r2SCAN with semicore states run on amorphous In-Ga oxide (In:Ga = 1:5), Ga atom (bonded to 4 O at 1.80 to 1.88 Å), defect-free, quenched sample 6 (remark: such values missed their lab check; a learned potential made the glass) finished: ⁷¹Ga NMR quadrupolar coupling parameter C_Q = -17.0 MHz